Calculated properties

* MoO$_2$I on C-precovered Mo(110) (8.9 C/nm²), surface cell area 1.12 nm²: r2SCAN+rVV10//rev-vdW-DF2 (remark: the same calculation in rev-vdW-DF2 missed its lab check on clean surfaces; the surface itself rearranges; the layer rearranges into a higher form than its reference, and a lower one may exist; a bond is so stretched that an adsorbate may be little more than its pieces; an adsorbed state may be short-lived; the layer has a lower arrangement that the search missed; may include a further rebuilding of the surface) coverage-induced change in adsorption energy from the clean surface (positive if weaker) 0.37 eV
* Ru(acac)2 adsorbate on the (0001) face of Ru bearing an adlayer of 15.7 silicon atoms per square nanometer, 1.59 nm² cell, acac: acetylacetonate: optB88-vdW//rev-vdW-DF2 (remark: the same calculation in rev-vdW-DF2 missed its lab check on clean surfaces; the search may have missed a lower arrangement of the layer; it binds differently on the clean surface) coverage-induced change in adsorption energy from the clean surface (positive if weaker) -0.33 eV